## acetylacetone (enol) adsorbed on Ru(0001), with a quarter layer of O in hcp hollows (2×2), coverage 0.99 per nm², intact
vdW-DF2 results
shortest interfacial O-Ru bond, adsorbate O to substrate Ru: 2.28 Å